Calculated properties

HSE06@PBE gives WMoSe2Te2 in P-6m2, hexagonal (uniaxial [1-100] strain of +1.5%) a calculated band gap of 1.09 eV. mBJ predicts that Hf2TiSiO8 in I-4m2, tetragonal has a calculated band gap of 4.83 eV.